According to rev-vdW-DF2, Mo2STe3 (P3m1, no. 156) has a calculated widest band gap in the vicinity of the Fermi level of 0.246 eV and a calculated energy gap between occupied and unoccupied states of 0.246 eV. According to optB86b-vdW, the (010) surface of CoNiGeSi (Pmn21) (5.3 Å film) has an electron work function of 4.83 eV. At the MACE-MPA-0 (machine-learned potential) level, Ni4HfZrSi4 (Cmmm, no. 65) shows an elastic Debye temperature θD of 452.3 K. According to rev-vdW-DF2, a freestanding sheet of GeBiSbTe4 (C2/m, no. 12) (number of layers: 2) has a mean NN distance of 2.972 Å, a height difference Δz between the highest and lowest atoms of 24.86 Å and an average spacing between adjacent layers of 13.88 Å. According to HSE06@PBE, the (001) surface of scheelite-type BaWO4 (I41/a) (12.9 Å film) has a calculated Eg (direct) of 6.273 eV. At the PBE+D3(BJ) level, a freestanding sheet of I-copper tungsten sulfide (number of layers: 2) shows an energy of cleavage of 0.43 J/m^2. According to DFT (PBE), xenotime yttrium phosphate has an average ε∞ of 3.288, a directionally averaged long-wavelength refractive index of 1.813 and a Δn (ne − no) of 0.118. Experiment gives it a refractive index of 1.72 and a size of the birefringence of 0.095 (xenotime, at 589 nm). At the DFT (PBE) level, hexagonal lithium antimonide(0001) (P6_3/mmc, no. 194) (slab thickness = 12.5 Å) shows a mean NN distance of 2.673 Å, a film thickness measured between the outermost atomic centers of 10.72 Å and a smallest interatomic separation of 2.590 Å. At the HSE06@PBE level, zinc tungstate(001) (P2/c, no. 13) (slab thickness = 9.9 Å) shows a calculated energy gap of 4.76 eV. At the DFT-LDA level, a sheet of SnPtS2Se2 (C2/m) (1 layer) shows an ionization energy of 6.11 eV. At the DFT (PBE) level, the (010) surface of NiCu5 (C2/m) (3.8 Å film) shows an electron work function of 4.71 eV. At the PET-OMat-S (machine-learned potential) level, WMoSi4 (P4/mmm, no. 123) shows a V/N of 13.6 Å³/atom.